Calculated properties

amorphous form of InGaZnO4, Ga atom (neighbours O at 1.79, 1.85 and 1.86 Å; H at 1.61 Å; nearest metal Zn at 2.97 Å; 1.61 Å from the defect) at an O vacancy holding one H (charge +1; as H on metal; the missing O was bonded to 2 Ga and 1 Zn; nearest metals Ga at 1.8 Å, Zn at 2.0 Å, Ga at 2.8 Å, In at 2.9 Å and In at 3.4 Å) by LAK on r2SCAN geometries (remark: such values missed their lab check; a learned potential made the glass; includes a lasting rearrangement of the glass) → nuclear quadrupole coupling constant C_Q of ⁷¹Ga -13.1 MHz, ηQ 0.06